Calculated properties

Crystal & Space group & Case & Theory & Remark & Surface energy [J/m2] \\
\hline
(11-20) SrAl$_{2}$ surface & P6/mmm & 13.9 Å thin film & DFT-LDA & doubtful: it includes the strain energy of another functional's geometry & 1.17 \\
(001) NbW$_{3}$Mo$_{2}$ surface & Imma & 9.0 Å thin film & DFT (PBEsol) & - & 3.24 \\